First-principles data

| Compound | Symmetry | Functional | a-axis lattice constant [angstrom] | b lattice parameter [angstrom] | Unit-cell parameter c [angstrom] | Density ρ [g/cc] | Average nearest-neighbor distance ⟨d$_{NN}$⟩ [angstrom] | Lattice parameter β (conventional cell) [degrees] |
|---|---|---|---|---|---|---|---|---|
| InCu$_2$ScO$_4$ | C2/m, monoclinic | PBEsol | 11.59 | 3.256 | 5.670 | 5.521 | 1.901 | 99.56 |